First-principles data

At the rev-vdW-DF2 level, BH₂F on Mo(321) (remark: this method missed its lab check on binding energies) shows a harmonic Gibbs free energy of adsorption at 10 Pa and 200 °C of -0.80 eV, a harmonic Gibbs free energy of adsorption at 10 Pa and 300 °C of -0.55 eV and a harmonic Gibbs free energy of adsorption at 10 Pa and 400 °C of -0.30 eV.